Simulation summary

Formula, Case, Theory, Remark, ⁷¹Ga C_Q [MHz]
non-crystalline InGaZnO₄, "Ga atom (bonded to 5 O at 1.84 to 2.11 Å), sample 2, generated by quenching, no defect introduced", LAK on r²SCAN geometries, such values missed their lab check; a learned potential made the glass, -18.5
non-crystalline Ga₂O₃, "Ga atom (bonded to 4 O; 2.70 Å from the defect) at interstitial H (charge -1; as a hydroxyl; nearest metals Ga at 2.4 Å, Ga at 2.7 Å, Ga at 2.8 Å, Ga at 2.9 Å and Ga at 3.1 Å)", HSE06 on r²SCAN geometries, "such values missed their lab check; a learned potential made the glass; metals trap two of the electrons, and in HSE06 such forms are almost never as stable as charge +1; the sign means little, as η is near 1", -30.4